1. cubic Rb2Pb2O3 in I213, No. 199, (301) surface plane: r2SCAN+rVV10 (remark: may be polar) specific surface energy 0.60 J/m²
2. trigonal Ti6O in P-31c, No. 163, (0001) surface plane: DFT-r2SCAN specific surface energy 2.13 J/m²
3. BaP8 in P-1: DFT-r2SCAN magnetization M 0.00 μB/atom
4. pyrite-type Ir3Te8 in R-3, No. 148: r2SCAN+rVV10 heat of formation -0.30 eV atom⁻¹
5. GeSe in Cmcm: diffusion Monte Carlo on cohesion (with LDA's fixed nodes) DMC atomization energy per atom 3.32 eV atom⁻¹; vs expt.: GeSe (Pnma): cohesive energy 642 kJ/mol, or 3.33 eV per atom (heats of formation)
6. tetragonal Co9Si4B2 in I-42m, No. 121, (110) surface plane: DFT-r2SCAN workfunction 5.00 eV
7. tetragonal MgCdZn2Se4 in I-42m, No. 121: AFQMC on the volume (with the RPA's size correction) B0 (AFQMC) 59.5 GPa, equilibrium volume V0 from auxiliary-field QMC 24.77 Å³/atom, relative AFQMC correction to the equilibrium volume -1.1 %
8. tetragonal Ba2Nb5O9 in P4/mmm, No. 123, (001) surface plane: DFT-r2SCAN specific surface energy 1.11 J/m²
9. hexagonal Sc4P3Te in P63/mmc, No. 194: DFT-r2SCAN K0 93 GPa
10. RaSbO2I in Cmcm: r2SCAN+rVV10 heat of formation -2.05 eV atom⁻¹
11. Li2MgCl4 in Imma: r2SCAN+rVV10 K0 34 GPa
12. KNaSe3 in Cmc21, (112) surface: DFT-r2SCAN specific surface energy 0.25 J/m²